Calculations on Au on Hf's site in HfZrO4 [Pc] (net spin 1 μB at charge 0 and 0 μB at charge -1) with HISS (remark: the host also self-traps holes; such values missed their lab check) yield a vertical photoluminescence energy for hole capture at charge -1 of 0.70 eV and an optical ionization energy (vertical) for hole detrapping from charge 0 of 3.19 eV.
Calculations on the reaction Ir(C2H4)2(Cp)* → Ir(C2H4)(Cp)* + C2H4* on Ir(111) precovered with 5.6 CO per nm² (in-plane cell area 1.61 nm²) with rev-vdW-DF2 (remark: this method missed its lab check on clean surfaces' barriers; DFT didn't follow the whole path) yield an E_TS − E_IS, with the adsorbed reactant as initial state of 1.35 eV and an E_TS − E(gas-phase reactant) of 0.39 eV.
Calculations on the aqueous cleavage of the Si-O bond of Si(CH3)F2-OSiH3 (a cluster model of a low-k organosilicate) by HF with H3O⁺ (3 further explicit waters, etchant at 1 mol/L, its parts already together, associative path) with ωB97M-V/SMD//B3LYP-D4 (remark: this method missed its lab check; the change with temperature is unreliable) yield a Gibbs free energy barrier at 80 °C (largest rise from the reactants or any preceding minimum) of 74.2 kJ/mol and a log10 k (Eyring, per bond, k in s⁻¹, 80 °C, 1 M preassociated etchant) of 1.9.
Calculations on gaseous NbF3(OiPr) (name: trifluoro(isopropoxo)niobium) with ωB97M-V//ωB97X-D3(BJ) (remark: not checked against measurements) yield an adiabatic electron affinity (AEA) of 1.25 eV.